DFT results

Calculations on Ti_{Hf} in TaHfC2 (#166) (1 in every 7 substituted) with PET-OMAD-S (machine-learned potential) yield a substitution energy of 0.26 eV. Calculations on Ca substituting for Zr in ZrO2 (P42/nmc) (1 in 16) with PBEsol yield a substitution energy of 6.47 eV. Calculations on Ti_{Zr} in CrB-type ZrSi (1 in every 12 substituted) with HSE06 yield a substitution energy of 0.68 eV. With r2SCAN+D3(BJ)-ATM, we obtain for N_{C} (site 1 of 4) in SnSi5C4Ge2 (#25) (1 in every 16 substituted) (remark: doubtful: it includes the strain energy of another functional's geometry) a substitution energy of 0.12 eV. With HSE06, we obtain for Sb_{Ta} (site 4 of 4) in a sheet of WTa4Se10 (1 in every 8 substituted) (remark: doubtful: it includes the strain energy of another functional's geometry) a substitution energy of 3.73 eV. Calculations on Mg_{V} in VNbO5 (#62) (1 in every 4 substituted) with r²SCAN (remark: doubtful) yield a substitution energy of 7.55 eV. Calculations on P_{C} (site 1 of 4) in ordered Ge1.75Si1.25C (#1) (1 in every 8 substituted) with r²SCAN yield a substitution energy of -1.21 eV. With PET-OMAD-S (machine-learned potential), we obtain for Si_{As} (next to 4 In) in AlIn3P2As2 (#156) (1 in every 8 substituted) a substitution energy of 1.32 eV.